DFT results

formula & symmetry & case & theory & enthalpy of formation [eV per atom] \\
\hline
LiPbSb$_2$ & No. 123 & - & r²SCAN+rVV10 & -0.18 \\
BaH$_2$Pt & No. 123 & - & DFT-r2SCAN & -0.64 \\
KNa$_2$O$_4$V & No. 121 & spin polarization neglected & r²SCAN+rVV10 & -2.39 \\
GaZr$_3$ & No. 121 & - & DFT-r2SCAN & -0.34 \\
CsLiAu2Cd & I-4m2 & - & DFT-r2SCAN & -0.32 \\
SSeSn & No. 164 & - & r²SCAN+rVV10 & -0.47 \\
C$_6$O$_{12}$Y$_2$ & No. 12 & - & DFT-HSE06 & -1.84 \\
Au$_2$Sr$_3$Te$_2$ & No. 166 & - & DFT-r2SCAN & -1.47 \\
BeCaSi$_2$ & No. 63 & - & vdW-DF-cx & -0.32 \\
HfWTc$_2$ & Fm-3m, No. 225 & - & DFT-r2SCAN & -0.38 \\
La3AlCl3 & Pm-3m & - & r²SCAN+rVV10 & -1.79 \\
O$_7$SiTiY$_2$ & No. 6 & - & DFT-r2SCAN & -3.51 \\
TmMgZn2 & Fm-3m & - & DFT-r2SCAN & -0.36 \\
AuO$_2$Y & No. 166 & - & DFT-HSE06 & -2.33 \\
Bi$_2$MgSr & No. 139 & - & r²SCAN+rVV10 & -0.73 \\
Cs2Cd6As5 & R-3m & - & DFT-r2SCAN & -0.35 \\